Formula  Case  Theory  Remark  Binding energy offset of the hafnium 4f7/2 photoemission peak from the substrate's own peak [eV]
non-crystalline HfO₂ carrying 6.7 fluorine atoms per nm² of surface  surface Hf atom (bonded to 5 O and F, and to Cl of the adsorbate; 3.3 Å below the adsorbate-free surface's top heavy atom) beside intact adsorbed BCl3, areal coverage of 0.84 per square nanometer  PBEsol ΔSCF on r2SCAN+rVV10 geometries  its lab check passed, but had no case like this; one small patch, and a learned potential made the glass; the surface is metastable, as it has a lower form; less sure for a transition metal in a compound  0.77